First-principles data

Sc8Ni6InSn intermetallic [P2/m, no. 10] | HSE06 hybrid DFT (remark: doubtful: the cell and its end members may not have kept one structure) | energy relative to the composition-weighted average of Sc4Ni3In and Sc4Ni3Sn in their R-3m forms -0.931 meV atom⁻¹